Computed values

| crystal | space group | system | theory | remark | result |
|---|---|---|---|---|---|
| amorphous SiO2 with 4.1 Si-CH3 per nm² | - | etch step (*O)3Si(CH3) + HF(g) → (*O)3SiF + CH4(g) (HF replacing CH3), at a site where one Si atom starts bonded to O at 1.62, O at 1.64, O at 1.67, C at 1.85 Å, 1.45 nm² cell | transition-state theory on RPBE//r2SCAN+rVV10 | r2SCAN+rVV10 missed its lab check on barriers; may include the release of crowding strain; one patch of a glass that a learned potential made; one site of one small amorphous model | log10 of the reaction rate per free site (s⁻¹) from the gas at 1 Torr and 25 °C -26.1; log10 of the reaction rate per free site (s⁻¹) from the gas at 1 Torr and 250 °C -14.0; log10 of the reaction rate per free site (s⁻¹) from the gas at 1 Torr and 600 °C -7.5; log10 of the unimolecular rate constant in s⁻¹ at 25 °C, adsorbed state to transition state -19.1 |
| the gas-phase dissociative ionization e⁻ + Ca(allyl)2 → Ca(allyl) + allyl⁺ + 2 e⁻ | - | - | CCSD(T)//ωB97X-D3(BJ) | not checked against measurements | 0 K thermochemical threshold energy 10.66 eV |
| reaction Rh(EtCp)(cod)(g) + 67/2 N2O(g) → Rh(s) + 15 CO2(g) + 7 H2(g) + 67/2 N2(g) + 7/2 H2O(g) | - | cod: 1,5-cyclooctadiene | rev-vdW-DF2 | this method missed its lab check, putting depositions too far uphill | reaction energy without zero-point or thermal corrections -75.77 eV; ΔG_rxn (200 °C, each gas at 1 bar) -95.50 eV; ΔG_rxn (300 °C, each gas at 1 bar) -99.04 eV; ΔG_rxn (400 °C, each gas at 1 bar) -102.65 eV |
| bare TiN(100) | - | surface Ti atom (bonded to 5 N, and to N of the adsorbate; level with the adsorbate-free surface's top heavy atom; one of 3 alike) beside adsorbed atomic N, coverage 0.86 per nm² | PBEsol ΔSCF on r2SCAN+rVV10 geometries | its lab check passed, but had no case like this; a bond of the surface opens | Ti 2p3/2 binding energy shift relative to the substrate peak 0.12 eV |
| Ir | Fm-3m | in shear on (110) along [001], other stresses relaxed | RPBE | not checked against measurements; in r2SCAN an instability sets in before the peak | critical engineering shear strain at the stress peak 24.5 % |
| oxygen vacancy occupied by one hydrogen atom in amorphous InGaZnO4 (quench rate 270 K/ps) | - | - | r²SCAN | a learned potential made the glass; not checked against measurements; the RPA puts such levels lower in energy; leaves out sites that trap nothing; some of its traps are shallow in r2SCAN, and may ionise in a larger cell | site-to-site variation (standard deviation) of the +1/-1 defect level 0.38 eV; site-to-site variation (standard deviation) of the +1/-1 level, after any energetically favourable hop at each charge 0.34 eV |
| splitting of the silicon–chlorine bond of Si(SiH3)3–Cl (a cluster mimicking silicon etched with a halogen) by solvent water with assistance from HF | - | 3 further explicit waters, etchant at 1 mol/L, an alternative to the lowest path found, direct path with no adduct | LC-ωPBE-D3(BJ)/SMD//B3LYP-D4 | this method missed its lab check | ΔG‡ at 25 °C (maximum rise in G from the reactants or any prior minimum) 43.5 kJ/mol |
| gaseous IrMe(CO)3 | - | name: tricarbonyl(methyl)iridium | r2SCAN-D4//ωB97X-D3(BJ) | not checked against measurements | VIE 8.63 eV; AIE 8.61 eV; vertical electron affinity (VEA) 1.22 eV; adiabatic electron affinity 1.49 eV; anion vertical electron detachment energy (VEDE) 1.49 eV |
| Al(CH3)2Cl adsorbed on Ru(0001) | - | - | detailed balance with unit sticking on optB88-vdW//rev-vdW-DF2 | the same calculation in rev-vdW-DF2 missed its lab check on binding energies; some starts fell apart, so it may be short-lived | common logarithm of the desorption rate coefficient k_des in s⁻¹ at 200 °C -0.3; common logarithm of the desorption rate coefficient k_des in s⁻¹ at 300 °C 2.9; common logarithm of the desorption rate coefficient k_des in s⁻¹ at 400 °C 5.1 |
| B-substituted wurtzite AlN (8.33% cation-site substitution) | - | (0001) film at +3% biaxial strain, one quasi-random Al44B4N48 cell, uniform polarization reversal through the layered hexagonal structure | GGA-PBEsol | - | spontaneous polarization Ps (half the switched charge along c) 123.0 μC/cm2 |
| formation of cyclo[CH2CH2CH2CHCHCH]* and H* from cyclo[CH2CH2CH2CH2CHCH]* on the Mo(110) facet | - | - | RPBE//rev-vdW-DF2 | - | transition-state energy relative to the adsorbed reactant 0.32 eV; TS energy vs. gas-phase reactant -0.02 eV |
| a shorted capacitor of wurtzite Al0.67Sc0.33N (0001) between N-ended NbN(111) electrodes | - | 8 cation planes thick, ordered alloy with zigzag chains of the rarer cation, rock-salt NbN strained to fit the film, abrupt single-domain model | RPBE on r2SCAN+rVV10 geometries | the same calculation in HSE06 missed its lab check; the electrode is strained by up to 5.0%; an electrode reconstructed | electron injection barrier at the electrode from which the polarization points away 1.49 eV; EC − EF at the interface that the polarisation points towards 1.37 eV; hole barrier height for polarization directed away from the interface 1.50 eV; hole barrier height for polarization directed toward the interface 1.62 eV |
| reaction GaFCl2(g) + e⁻ → GaFCl⁺(g) + Cl(g) + 2e⁻ | - | - | B2GP-PLYP-D3(BJ)//ωB97X-D3(BJ) | not checked against measurements | 0 K thermochemical threshold energy 12.70 eV |
| amorphous In-Ga-Zn oxide (In:Ga:Zn = 1:3:2) | - | O atom (bonded to 2 Ga and 1 Zn at 1.87 to 1.94 Å), defect-free, quenched sample 2 | HSE06 on r2SCAN geometries | such values missed their lab check; a learned potential made the glass | ¹⁷O C_Q 5.58 MHz |
| aqueous-phase peracetic acid oxidation of the Ge-Si bond in a Ge(SiH3)2(OH)-SiH3 cluster representing SiGe | - | 3 further explicit waters, etchant at 1 mol/L, multistep oxidation | r2SCAN-D4/SMD//B3LYP-D4 | this method missed its lab check; the vibrations don't confirm a saddle; ωB97M-V's barriers for Ge and SiGe are far above those from measured etch rates | ΔG‡ at 25 °C (maximum rise in G from the reactants or any prior minimum) 66.7 kJ/mol; log10 of the Eyring rate constant per bond (s⁻¹) at 25 °C and 1 M etchant 1.1 |
| 4H-SiC | P63mc | Y on Si's site, in its lowest form at each charge | HSE06 | the spin is unsure; not checked against measurements | minimum principal component of the elastic dipole tensor, charge state +1, Fermi level at the valence band maximum (positive for expansion) 13.0 eV; middle of the three eigenvalues of the elastic dipole P, charge state q = +1, Fermi level pinned at the VBM, P > 0 for expansion 22.3 eV; largest principal elastic dipole component, q = +1, Fermi level referenced to and set at the VBM (positive sign for lattice dilation) 23.1 eV |